Calculated properties

When adsorbed SiH4 on the Ni-terminated δ-phase Ni2Si(100) slab (lattice parameters b < a < c) with a preadsorbed Si coverage of 13.4 nm⁻² (1.05 nm² cell) is calculated with rev-vdW-DF2, the longest Si-H bond length within the adsorbate is 1.50 Å. We ran rev-vdW-DF2 on SiH3Cl adsorbed on Si-terminated MnP-type RhSi(011) (axes b < a < c) precovered with 4.4 CH2CHCH2 per nm² (1.58 nm² cell) (remark: an adsorbed state may be short-lived) and found that its longest Si-H bond length within the adsorbate is 1.49 Å and its Si-Cl bond length within the adsorbate is 2.08 Å. When SiH2C(CH3)(NCH3)2(ads) on the mixed Ni–Si termination of NiSi(010) (unit cell edges b < a < c) is calculated with rev-vdW-DF2, the longest Si-H bond length within the adsorbate is 1.61 Å.